Crystal & Symmetry & Theory & Result \\
\hline
La3AuGeS7 & P63 & r²SCAN & magnitude of CQ(Au) 482 MHz; highest-frequency Au NQR line 241 MHz \\
RuHg2Mg2O6 & C2/m & r²SCAN & magnitude of CQ(Hg) 644 MHz; highest-frequency Hg NQR line 323 MHz \\
IrBaSb & P213 & r²SCAN+rVV10 & magnitude of CQ(Ir) 483 MHz; highest-frequency Ir NQR line 242 MHz \\
AuMgF6 & C2/c & r²SCAN & magnitude of CQ(Au) 391 MHz; highest-frequency Au NQR line 195 MHz \\
Ca4IrAu & C2/c & r²SCAN & magnitude of CQ(Au) 129 MHz; highest-frequency Au NQR line 67.0 MHz \\
MnHgK2Cl6 & P-1 & r²SCAN+U+rVV10 & magnitude of CQ(Hg) 81.6 MHz; highest-frequency Hg NQR line 41.4 MHz \\
HgB2F6 & C2/c & r²SCAN+rVV10 & magnitude of CQ(B) 2.63 MHz; highest-frequency B NQR line 1.31 MHz \\
LaAu4Zn2 & I4/mmm & r²SCAN & magnitude of CQ(Au) 195 MHz; highest-frequency Au NQR line 100 MHz \\
IrBa2NSe & P4/mmm & r²SCAN+rVV10 & magnitude of CQ(Ir) 1207 MHz; highest-frequency Ir NQR line 604 MHz \\
Ca4GeSb & C2/c & r²SCAN & magnitude of CQ(Sb) 92.6 MHz; highest-frequency Sb NQR line 25.7 MHz \\
Os4Gd3Ge13 & Pm-3n & r²SCAN & magnitude of CQ(Os) 98.0 MHz; highest-frequency Os NQR line 49.0 MHz \\
C18H18AuN6NaO2S6 & P-1 & r²SCAN+rVV10 & magnitude of CQ(Au) 263 MHz; highest-frequency Au NQR line 140 MHz \\
In2AuNi & Imm2 & r²SCAN & magnitude of CQ(Au) 168 MHz; highest-frequency Au NQR line 95.0 MHz \\
Au2CoSc5 & Pbam & r²SCAN & magnitude of CQ(Au) 384 MHz; highest-frequency Au NQR line 196 MHz \\
Ca5InAl2 & I4/mcm & r²SCAN & magnitude of CQ(Al) 9.15 MHz; highest-frequency Al NQR line 2.71 MHz \\
AuKTe & P63/mmc & r²SCAN+rVV10 & magnitude of CQ(Au) 510 MHz; highest-frequency Au NQR line 255 MHz \\
Ca3Mg2Cu & Cmcm & r²SCAN & magnitude of CQ(Cu) 14.5 MHz; highest-frequency Cu NQR line 7.28 MHz \\
Y4MgAu & F-43m & r²SCAN & magnitude of CQ(Au) 625 MHz; highest-frequency Au NQR line 312 MHz \\
AuPd2Sb & P4/mmm & r²SCAN & magnitude of CQ(Au) 81.3 MHz; highest-frequency Au NQR line 40.7 MHz \\
Al4Pt3IrCa2 & P-4m2 & r²SCAN & magnitude of CQ(Ir) 358 MHz; highest-frequency Ir NQR line 179 MHz \\
Ir2MnHf3 & Cmmm & r²SCAN & magnitude of CQ(Ir) 175 MHz; highest-frequency Ir NQR line 87.7 MHz \\
LaAuZnP2 & P3m1 & r²SCAN & magnitude of CQ(Au) 270 MHz; highest-frequency Au NQR line 135 MHz \\
Ir2VTi3 & P-3m1 & r²SCAN & magnitude of CQ(Ir) 32.2 MHz; highest-frequency Ir NQR line 16.1 MHz \\
Ca2La3Ir2 & C2/m & r²SCAN & magnitude of CQ(Ir) 219 MHz; highest-frequency Ir NQR line 109 MHz \\